DFT results

At the PBE0@PBE level, an atomically thin sheet of hafnium diselenide (HfSe2) shows a calculated E_g (direct) of 3.046 eV.